First-principles data

[DFT (r2SCAN)] orthorhombic Ag11CuSn3Sb (#25), neutral tin monovacancy (next to 12 Ag), calculated in a cell of 32 atoms: density of states within about 0.4 eV of the Fermi energy = 0.279 states/eV per atom
[HSEsol] HfS2 (R-3m), sheet, 2 layers: ionization potential (IP) = 6.98 eV